According to DFT-r2SCAN, Zn-doped Σ13 (320)[001] symmetric tilt grain boundary in fcc Cu (one solute atom per 0.69 nm²) (remark: only its sign was checked against measurements) has a Rice-Wang change in the work of separation per solute atom (negative if embrittling) (solute left where the cleavage finds it) of -0.13 eV and a change in the work of separation per area (solute left where the cleavage finds it) of -0.03 J/m².

At the RPBE level, Ge at the Σ17 (530)[001] symmetric tilt boundary in bcc Mo (one solute atom per 0.87 nm²) (remark: only its sign in r2SCAN was checked against measurements) shows a Rice-Wang change in the work of separation per solute atom (negative if embrittling) (solute at its most stable site on either fracture surface) of -1.62 eV.